Simulation summary

r2SCAN+U gives MoO2Te (P-1) an electronic DOS at the Fermi energy of 0.20 per eV per atom.